Calculations on holes in BaLiGe2 (space group #62) with HSE06+SOC yield a S (900 K, doping 1e+20 cm⁻³) of 3 μV K⁻¹.
With HSE06+SOC, we obtain for holes in TiRb2F6 (space group #186) (remark: The holes are so heavy that they may hop rather than move in bands, which the calculation assumes) a S (900 K, doping 1e+18 cm⁻³) of 940 μV K⁻¹, a S (900 K, doping 1e+19 cm⁻³) of 741 μV K⁻¹, a S (900 K, doping 1e+20 cm⁻³) of 543 μV K⁻¹ and a S (900 K, doping 1e+21 cm⁻³) of 344 μV K⁻¹.
With r²SCAN+SOC, we obtain for holes in SnSrP (space group #129) (remark: The undoped crystal's own electrons and holes change the coefficient by 10 μV/K or more up to 10²¹ per cm³ at 300 K, up to 10²¹ at 600 K and up to 10²¹ at 900 K, and the second set's often at heavier doping and lower temperature too. Those values, of which some even have their sign reversed, hang on the overlap, and on giving electrons and holes the same relaxation time. r2SCAN can close a real gap. HSE06 gives these bands no gap) a S (900 K, doping 1e+18 cm⁻³) of -9 μV K⁻¹, a S (900 K, doping 1e+19 cm⁻³) of -9 μV K⁻¹ and a S (900 K, doping 1e+20 cm⁻³) of -9 μV K⁻¹.
With r²SCAN+SOC, we obtain for electrons in Ta4Ca5O15 (space group #165) a S (900 K, doping 1e+18 cm⁻³) of -763 μV K⁻¹, a S (900 K, doping 1e+19 cm⁻³) of -565 μV K⁻¹, a S (900 K, doping 1e+20 cm⁻³) of -370 μV K⁻¹ and a S (900 K, doping 1e+21 cm⁻³) of -189 μV K⁻¹.